Calculated properties

SnZrPb2O6 (Cm) / DFT-r2SCAN / hole mass (harmonic mean over directions) 0.694 m_e / energy relative to the P4mm structure -6.69 meV/atom
In3GaO6 (R3) / DFT (LDA) (remark: doubtful) / hole mass (harmonic mean over directions) 1.657 m_e